Computed values

1. CHC(C)CH(O)CC adsorbate on Ir(100): rev-vdW-DF2 d$_{min}$(C–Ir), adsorbate C to surface Ir 1.93 angstrom, d$_{min}$(O–Ir), adsorbate O to surface Ir 2.12 angstrom, longest C-C bond length in the adsorbate 1.58 angstrom, longest intra-adsorbate C-H bond length 1.10 angstrom, intra-adsorbate C–O bond length 1.44 angstrom